Simulation summary

Within HSE06 hybrid DFT, an In vacancy next to a N-on-P substitution in zincblende indium phosphide (charge -2, spin 1/2, about Cs symmetry, nucleus: P with 3 In at 2.52 to 2.53 Å, 3.99 Å from the atom with the most spin, mean of 2 alike) (remark: the isotropic part lacks core polarization) is found to have a ³¹P HFC Axx (principal value of smallest magnitude) of 56.2 MHz, a median-magnitude eigenvalue of A(³¹P) of 56.8 MHz and a strongest principal phosphorus-31 hyperfine coupling of 75.3 MHz.